First-principles data

triclinic Mg$_8$Cd$_8$Te$_8$Se$_7$S in #1 was studied in HSEsol, where its calculated fundamental gap including spin–orbit effects equals 1.46 eV, its mass density equals 4.71 g/cm3 and its decomposition energy (negative if stable) equals 81 meV atom⁻¹.